Computed values

interstitial O at the Σ3 (112)[1-10] symmetric tilt grain boundary in IrAl with the CsCl structure, area per solute atom of 0.88 nm² by RPBE (remark: not checked against measurements) => Rice-Wang change in the work of separation per solute atom (negative if embrittling) (solute at its most stable site on either fracture surface) -1.94 eV
boron at the coincidence-lattice interface of rhodium (111) with the tantalum-terminated (0001) face of WC-type TaN, area per solute 1.00 nm², supercell with 16:13 surface cells, rotation angle 13.9°, in-plane strains in TaN of 1.5% and 1.5% by DFT (r2SCAN) (remark: this method missed its lab check; an idealized interface, with no sites tried inside the TaN; the host has moments that may be an artifact; the conductor would break within itself first) => Rice-Wang change in the work of separation per solute atom (negative if embrittling) (solute on the Rh fracture surface) -0.07 eV, change in the work of separation per area (solute on the Rh fracture surface) -0.01 J/m²
Al at the Σ13 (510)[001] symmetric tilt grain boundary in fcc Cu, one solute atom per 0.98 nm² by RPBE (remark: only its sign in r2SCAN was checked against measurements) => Rice-Wang change in the work of separation per solute atom (negative if embrittling) (solute left where the cleavage finds it) 0.17 eV
Ti atom at the [1-210]-axis symmetric tilt grain boundary on the (10-12) plane of hcp Ru, area per solute atom of 0.69 nm² by DFT (r2SCAN) (remark: only its sign was checked against measurements) => Rice-Wang change in the work of separation per solute atom (negative if embrittling) (solute at its most stable site on either fracture surface) -0.17 eV, change in the work of separation per area (solute at its most stable site on either fracture surface) -0.04 J/m²
Cl at the Σ3 symmetric tilt boundary with (112) boundary plane and [1-10] tilt axis in fcc Rh, area per solute atom of 0.71 nm² by DFT (r2SCAN) (remark: only its sign was checked against measurements) => Rice-Wang change in the work of separation per solute atom (negative if embrittling) (solute left where the cleavage finds it) -2.60 eV, change in the work of separation per area (solute left where the cleavage finds it) -0.59 J/m²
Th segregated at the Σ9 (114)[1-10] symmetric tilt grain boundary in fcc Ir, area per solute atom of 1.25 nm² by RPBE (remark: only its sign in r2SCAN was checked against measurements; the parted cell's thin grains changed as it relaxed) => Rice-Wang change in the work of separation per solute atom (negative if embrittling) (solute left where the cleavage finds it) -0.91 eV
interstitial H at the Σ9 (221)[1-10] symmetric tilt grain boundary in fluorite CoSi2, area per solute atom of 1.27 nm² by RPBE (remark: not checked against measurements) => Rice-Wang change in the work of separation per solute atom (negative if embrittling) (solute at its most stable site on either fracture surface) -0.58 eV
S substitution for Ni at the (111) TB in MnP-type NiSi, area per solute atom of 1.14 nm² by DFT (PBEsol) (remark: not checked against measurements; the cut leaves faces that lie above the crystal's plain ones) => Rice-Wang change in the work of separation per solute atom (negative if embrittling) (solute at its most stable site on either fracture surface) -3.03 eV
Cl on the Mo site at the coincidence interface between tetragonal MoSi2(110) and Ti-terminated TiN(111), area per solute 0.71 nm², supercell with 4:9 surface cells, rotation angle 0.1°, in-plane strains in TiN of 0.9% and 0.6% by DFT (r2SCAN) (remark: this method missed its lab check; an idealized interface, with no sites tried inside the TiN; the conductor would break within itself first) => Rice-Wang change in the work of separation per solute atom (negative if embrittling) (solute on the MoSi2 fracture surface) -3.53 eV, change in the work of separation per area (solute on the MoSi2 fracture surface) -0.80 J/m²
Mo substituting for Si at the (011) twin boundary in C54 TiSi2, one solute atom per 1.13 nm², with a the shortest axis and c the longest by RPBE (remark: not checked against measurements; the fracture surfaces are metastable) => Rice-Wang change in the work of separation per solute atom (negative if embrittling) (solute at its most stable site on either fracture surface) -0.38 eV
Mg at the Σ3 symmetric tilt boundary with (112) boundary plane and [1-10] tilt axis in fcc Al, area per solute atom of 0.78 nm² by DFT (PBEsol) (remark: only its sign in r2SCAN was checked against measurements) => Rice-Wang change in the work of separation per solute atom (negative if embrittling) (solute left where the cleavage finds it) 0.00 eV
S substituting for Ni at the coincidence interface of NiAl(110) with bcc Ta(110), one solute atom per 0.70 nm², matched at 2:3 surface cells, rotated by 0°, Ta strained by 0.1% and 0.1% by RPBE (remark: the same calculation in r2SCAN missed its lab check; an idealized interface, with no sites tried inside the Ta; the conductor would break within itself first) => Rice-Wang change in the work of separation per solute atom (negative if embrittling) (solute on the Ta fracture surface) -2.54 eV
germanium segregated at the Mo(001)∥TiN(001) coincidence interface, area per solute 0.79 nm², supercell with 8:9 surface cells, rotation angle 45°, in-plane strains in TiN of -0.7% and -0.7% by DFT (r2SCAN) (remark: this method missed its lab check; an idealized interface, with no sites tried inside the TiN) => Rice-Wang change in the work of separation per solute atom (negative if embrittling) (solute on the TiN fracture surface) 2.33 eV, change in the work of separation per area (solute on the TiN fracture surface) 0.47 J/m²
Zn substituting for Mo at the (112)[1-10] symmetric tilt grain boundary in C11b MoSi2, one solute atom per 0.82 nm² by DFT (PBEsol) (remark: not checked against measurements) => Rice-Wang change in the work of separation per solute atom (negative if embrittling) (solute at its most stable site on either fracture surface) -2.31 eV
Cl substituting for Sc at the coincidence interface of Al3Sc(111) with Ta-terminated WC-type TaN(0001), area per solute 0.87 nm², supercell with 1:4 surface cells, rotation angle 0°, in-plane strains in TaN of -1.6% and -1.6% by RPBE (remark: the same calculation in r2SCAN missed its lab check; an idealized interface, with no sites tried inside the TaN; the conductor would break within itself first) => Rice-Wang change in the work of separation per solute atom (negative if embrittling) (solute on the Al3Sc fracture surface) -2.04 eV
O at the coincidence boundary between Ir (111) and TiN (001), area per solute 1.02 nm², supercell with 16:11 surface cells, rotation angle 4.3°, in-plane strains in TiN of 3.6% and 0.3% by DFT (r2SCAN) (remark: this method missed its lab check; an idealized interface, with no sites tried inside the TiN) => Rice-Wang change in the work of separation per solute atom (negative if embrittling) (solute on the Ir fracture surface) -1.17 eV, change in the work of separation per area (solute on the Ir fracture surface) -0.18 J/m²